DFT results

When C54 TiSi2 in Fddd (under +2.4% of biaxial strain in the (001) plane) is calculated with PBEsol, the mean density of states in a window of roughly ±0.4 eV centred on E_F is 0.353 states/eV per atom.
When Al6AsP5 in P31m is calculated with RPBE, the electron effective mass is 0.33 m₀.
We ran r2SCAN on neutral O at an interstitial site (O_i) in orthorhombic FeTe2 (24-atom host supercell) and found that its mean density of states in a window of roughly ±0.4 eV centred on E_F is 0.143 states/eV per atom.
When rocksalt MgSe in Fm-3m is calculated with SevenNet-0 (machine-learned potential), the shear modulus (VRH average) is 32.31 GPa, the isotropic Young's modulus in the Voigt–Reuss–Hill (VRH) scheme is 83.59 GPa, the C11 is 104.9 GPa, the C12 is 48.81 GPa, the C44 is 35.50 GPa and the Hill-averaged Poisson ratio is 0.294.
When a neutral Al antisite on the As site (Al_As) (next to 1 Al and 3 In) in ordered In0.5Al0.5As in Ima2 (32-atom host supercell) is calculated with PBEsol, the largest single-site spin moment (m_max) is 0.000 μB.
When a (11-20) film of CdSb2Sn (thickness: approx. 7 Å, indexing: ordered cell) is calculated with PBEsol, the electron work function is 4.66 eV.
We ran SCAN on CoGa3 in P42/mnm and found that its mean density of states in a window of roughly ±0.4 eV centred on E_F is 0.321 states/eV per atom.
When zincblende GaP(110) in F-43m (3.8-Å-thick slab) is calculated with PBE+D3(BJ), the conduction band minimum below the vacuum level is 3.74 eV. Measurements on it find an electron affinity of 3.45 eV (single crystal, (110) face, cleaved surface, approximate preliminary value, photoemission).
We ran PBEsol on CMoTi(11-20) in P3m1 (4.5-Å-thick slab) and found that its mean nearest-neighbour distance is 2.025 angstrom, its film thickness (nucleus to nucleus) is 2.968 angstrom and its shortest nearest-neighbor distance is 1.989 angstrom.
We ran PBEsol on Pb substituting for Al in InAlSb2 in R3m (1 in 7) and found that its computed energy of the lowest unoccupied state relative to the highest occupied state is 0.000 eV.
We ran r2SCAN on Ag2Mg(001) in Cmcm (7.1-Å-thick slab) (remark: doubtful: the k-mesh, or the interpolation on it, may be too coarse) and found that its electron work function is 4.25 eV.
We ran LDA on a sheet of Sn3ZnO4 in Pmm2 (2 layers) (remark: doubtful) and found that its conduction band minimum below the vacuum level is 3.60 eV.
When MgO4Sn3 in P21/m is calculated with PBE+D3(BJ), the a-axis length is 4.388 angstrom, the b lattice parameter is 3.970 angstrom and the c is 14.35 angstrom.
When a Si substitutional on As (Si_As) in ordered NbAs0.25P0.75 in Pmm2 (sublattice concentration 1/4) is calculated with SevenNet-0 (machine-learned potential), the substitution energy is 0.26 eV.
We ran PBE on Br substituting for Te in a sheet of Sb2Se2Te (1 in 7) (remark: doubtful) and found that its total spin magnetic moment of the cell is 0.423 μB and its largest single-site spin moment (m_max) is 0.011 μB.
We ran PBE on CoFeNi in I4mm and found that its mean density of states in a window of roughly ±0.2 eV centred on E_F is 1.064 states/eV per atom, its ⟨v_F⟩ is 2.732 10⁵ m/s, its spin polarisation near the Fermi level is -69.04 % and its largest single-site spin moment (m_max) is 2.623 μB.